DFT results

crystal, symmetry, system, functional, remark, result
amorphous SiO2 with 4.1 OH per nm², -, "full inhibitor layer of isopropanol (bound by iPrOH → C3H7O* + H*, opening a bond of the surface), 1.45 nm² cell, 1.4 molecules per nm²", rev-vdW-DF2//r²SCAN+rVV10, r2SCAN+rVV10 missed its lab check on layers' densities and losses; one more molecule would fit; one patch of a glass that a learned potential made; sensitive to the site; the layer with a gap isn't in its best packing; the slab has a lower form; this layer may not form, ΔE_r of re-attaching the weakest-held molecule -2.03 eV
amorphous oxide of Ga and Zn in the atomic ratio 1:5, -, "Ga atom (neighbours O at 1.81, 1.83, 1.88 and 1.92 Å; nearest metal Zn at 3.16 Å; 4.95 Å from the defect) at an O vacancy (charge +1; the missing O was bonded to 1 Ga and 3 Zn; nearest metals Zn at 1.4 Å, Zn at 2.1 Å, Zn at 2.2 Å, Ga at 2.3 Å and Zn at 3.4 Å)", HSE06 on r²SCAN geometries, a learned potential made the glass; this form is never the stable one in HSE06, local s spin magnetization inside the PAW sphere 0.002 electrons; l = 1 projected spin population in the atom's PAW augmentation sphere 0.003 electrons; d contribution to the atomic spin moment inside the PAW sphere 0.001 electrons
gas-phase dissociative electron attachment e⁻ + ZnEt2(PMe3) → ZnEt(PMe3)⁻ (as loosely held pieces) + C2H5, -, -, PBE0-D3(BJ)//ωB97X-D3(BJ), not checked against measurements, thermochemical threshold E_th(0 K) 2.11 eV
the reaction CH3N* → CH3* + N* on Si-terminated HfSi(210) (axes b < c < a), -, -, harmonic transition-state theory on r²SCAN+rVV10//rev-vdW-DF2, the same calculation in rev-vdW-DF2 missed its lab check on barriers, "log₁₀ of the forward rate constant k_f (s⁻¹) at 200 °C -4.7; log₁₀ of the forward rate constant k_f (s⁻¹) at 300 °C -1.5; log₁₀ of the forward rate constant k_f (s⁻¹) at 400 °C 0.7; common logarithm of the rate constant of the back reaction in s⁻¹ per site, at 300 °C and unit coverages 0.0"
a-HfO2 (6.7 OH/nm²), -, "reaction O-[C3H9Si]* + MoCl5 → O-MoCl4* + [C3H9Si]Cl at a full inhibitor layer of (dimethylamino)trimethylsilane (bound by SiMe3(NMe2) + H* → SiC3H9* + C2H7N; 2.5 per nm²), less one molecule per cell,, 1.19 nm² cell", HSE06-D3(BJ)//r²SCAN+rVV10, not checked against measurements; one patch of a glass that a learned potential made; other bonds change too, ΔE‡ relative to the separated reactants -0.12 eV; E_a from the adsorbed state 2.49 eV; ΔE_r for forming the adsorbed products from the non-interacting reactants -2.48 eV; ΔE_rxn (separated reactants → separated products) -1.66 eV
CuAl2, I4/mcm, "interstitial C paired with Ti substituting for Al, θ phase structure, 96-site supercell, 2.01 Å apart, sharing 2 host neighbours, C beside 2 Al and 2 Cu", r²SCAN, -, change in total relaxation volume on association of the two defects -1.7 Å³; maximum host-atom displacement 0.48 angstrom; Bader charge on Ti 1.22 e; shortest Ti-Al interatomic distance 2.73 angstrom; offset Δr(Ti) from the lattice site 0.44 angstrom; Bader charge on C -2.33 e
TS for the homogeneous vapor-phase exchange of ligands that converts Rh(CH2CHCH2)(CO)2 and Si2H6 into RhH(CO)2 and CH2CHCH2SiH2SiH3, -, "singlet path, step 1 of 2", ωB97X-D3(BJ), -, Si-C internuclear distance for the bond formed in going from reactants to products 3.45 angstrom; Mayer bond order of the Si–C bond formed in the reaction 0.03
aqueous-phase reaction [Co(H2O)6]²⁺ + C2H7NO → [Co(C2H7NO)(H2O)4]²⁺ + 2 H2O, -, "ligand, in any protonation state: ethanolamine", r²SCAN-D4/SMD//B3LYP-D4 with 12 explicit outer waters, the same calculation in ωB97M-V/SMD missed its lab check; the method's mean absolute error on like measurements is 1.9 log units, common logarithm of the equilibrium binding constant at 25 °C 4.0